Computed values

crystal; symmetry; case; functional; mean linear thermal expansion coefficient from 300 to 1600 K by molecular dynamics with a universal interatomic potential [10⁻⁶/K]; max-to-min spread Δα of the unit-cell axial expansivities between 300 and 1600 K in MD simulations using a universal potential [10⁻⁶/K]
VNiP; P-62m, No. 189; temperature: 1600; PET-OMat; 14.1; 8.1
D88 Zr5Si3; -; temperature: 1600; PET-MAD; 8.6; 8.9